CsRbS (R-3m, #166) by vdW-DF → calculated minimum direct energy gap 2.041 eV
AlCCo2Fe (P4/mmm, #123) by r²SCAN → formation energy from the elements -0.08 eV atom⁻¹
CaCdO8Sn3 (Cm, #8) by GGA-PBEsol → minimum optical phonon frequency ω_min at the Γ point (imaginary modes negative) 103.8 cm-1, mean electronic dielectric constant ε_∞ 4.115, long-wavelength index of refraction (isotropic average) 2.029
SrCu3O4 (Cmmm) by HSE06 (remark: doubtful: it includes the strain energy of another functional's geometry) → formation energy from the elements -1.27 eV atom⁻¹
Cu2MgSSeSiTe2 (Cm, #8) by GGA-PBEsol (remark: doubtful) → mean electronic dielectric constant ε_∞ 9.628, long-wavelength index of refraction (isotropic average) 3.103
CdCl2FrI (P4/mmm, #123) by LDA+SOC → aggregate shear-wave velocity V_S 1.649 km s⁻¹, θ_D^el 174.5 K
CoNb3 (Pm-3n, #223) by r²SCAN (remark: without LO-TO splitting) → highest phonon wavenumber at q = 0 (without LO–TO splitting) 323 cm-1
In2LaYZn2 (P-3m1, #164) by r²SCAN → formation energy from the elements -0.58 eV atom⁻¹
Ge2La2Se (R-3m, #166), +2.25% shear deformation between [0001] and [11-20] by HSE06 → minimum optical phonon frequency ω_min at the Γ point (imaginary modes negative) 85.89 cm-1
GaVO4 (gallium vanadate) (F-43m, #216) by r²SCAN → ε(0) 4.7
Bi2S4Sr (R-3m, #166) by HSE06 → calculated bandgap energy 1.76 eV
GaAl2N3 (I-4m2), -2% biaxial strain in the (001) plane by GGA-PBEsol → minimum optical phonon frequency ω_min at the Γ point (imaginary modes negative) 205.2 cm-1, mean κ_lat (T = 300 K) 135.0 W m-1 K-1, basal-plane (⊥ c) lattice thermal conductivity at room temperature 160.2 W m-1 K-1, Tr(κ_L)/3 at room temperature with zero isotopic mass variance 142.0 W m-1 K-1
SSe5Ti2Zr (P3m1, #156), fixed ZrSn2SSe5 cell by r²SCAN → calculated minimum direct energy gap 0.395 eV
CdAsO2Cl (P21/m) by r²SCAN → electron band mass 0.77 m_0
AsPPdRb2 (P2_1/m, #11), +2.4% (001) biaxial strain by r²SCAN → volume per atom 30.5 Å³ per atom
Cs3Au3P2 (R-3m) by DD-PBE0 → calculated minimum direct energy gap 2.071 eV